Computed values

With DD-PBE0 on HSE06 geometries, we obtain for C incorporated on the O sublattice in rock-salt magnesium oxide (charge +3, spin 1/2, about Cs symmetry, nucleus: Mg with 5 O at 1.96 to 2.15 Å and 1 C at 2.19 Å, 2.19 Å from the atom with the most spin, mean of 2 alike) (remark: this charge is never the stable one; the sign means little, as η is near 1) a CQ(²⁵Mg) of 2.29 MHz.